DFT results

Formula	Symmetry	Case	Theory	Result
YInTe₂	Amm2, No. 38	-	r2SCAN+rVV10 shifted to the HSE06 gap	direct optical absorption onset E_onset at 10 μm⁻¹ 0.98 eV
MgIrAsO₆	P3̄1c, No. 163	-	DFT-r2SCAN	absolute value of eQV_zz/h at the iridium nucleus 119 MHz; highest-frequency Ir NQR line 59.3 MHz
Cr2RhIr5	Amm2	-	r2SCAN with spin–orbit coupling	magneto-crystalline anisotropy energy density K_MCA 0.14 MJ/m³; MAE 0.046 meV per magnetic atom
stannite-type Cu₂MnSnSe₄	-	neutral V_{Sn} center, Sn-rich chemical potentials	DFT-r2SCAN	ΔE_f without atomic relaxation 3.24 eV